DFT results

compound, system, method, result
"bare WC(0001), W-terminated", "tricarbonyl(2,3-dimethylbutadiene)ruthenium adsorbed, 0.88 nm² supercell", r²SCAN+rVV10, shortest distance from the molecule's C to the surface's W 2.15 Å; shortest distance from the molecule's O to the surface's W 2.16 Å; elongation of the molecule's most stretched C-O bond on adsorption 10 %; net Bader charge of the adsorbed molecule -2.71 e
bare W(110) slab, "tris(cyclopentadienyl)lanthanum adsorbed on a full inhibitor layer of aniline (bound by aniline → C6H6N* + ½ H2; 2.7 per nm²), less one molecule per cell,, 1.48 nm² supercell", r²SCAN+rVV10, shortest distance from the molecule's C to the surface's W 2.15 Å; height of the precursor's La above the undisturbed layer's top heavy atom 2.1 Å; net Bader charge of the adsorbed molecule -1.20 e